DFT results

1. calcium bismuth oxide (CaBi2O6) (P-31m): RPA@r2SCAN formation energy -1.5 eV/atom
2. C14H18Ag2Cl4As2 (C2/m): SCAN+rVV10 (remark: doubtful: it includes the strain energy of another functional's geometry) formation energy -0.1 eV/atom
3. Mo3Cr5 intermetallic (P4/mmm): LDA (VWN) calculated band gap 0.0 eV
4. MgTaAu6 intermetallic (P4/mmm): PBEsol (remark: without LO-TO splitting) highest zone-center phonon frequency 221 cm-1